DFT results

When CdHgZnS3 (No. 156) is calculated with DFT-LDA (remark: without LO-TO splitting), the top zone-centre optical mode is 352 1/cm.

We ran GGA-PBEsol on Cs2Zn2BiP (No. 187) (remark: without LO-TO splitting) and found that its top zone-centre optical mode is 220 1/cm.

When C7H12Cl6N6O6 (No. 5) (at 2 GPa) is calculated with r2SCAN+D3(BJ) (remark: without LO-TO splitting), the top zone-centre optical mode is 3754 1/cm.

We ran GGA-PBEsol on cubic CsPbCl3 (Pm-3m) (remark: without LO-TO splitting) and found that its top zone-centre optical mode is 135 1/cm.

We ran SevenNet-l3i5 (machine-learned potential) on MgPb2Zn3Te6 (P3m1) (remark: without LO-TO splitting) and found that its top zone-centre optical mode is 229 1/cm.

We ran r2SCAN+D3(BJ) on C4H8N10O8 (No. 2) (at 1 GPa) (remark: without LO-TO splitting) and found that its top zone-centre optical mode is 3475 1/cm.